Q: What does ωB97M-V//PBE0-D3(BJ) give for the gas-phase reaction Sn(OMe)4 + NH3 → Sn(NH2)(OMe)3 + MeOH (remark: not checked against measurements)?
A: The molar enthalpy of reaction, Δ_rH_m, at 298 K is 13.7 kJ/mol, the Gibbs free energy of reaction at 298 K and 1 bar is 6 kJ/mol, the Gibbs free energy of reaction at 500 K and 1 bar is -1 kJ/mol and the Gibbs free energy of reaction at 700 K and 1 bar is -8 kJ/mol.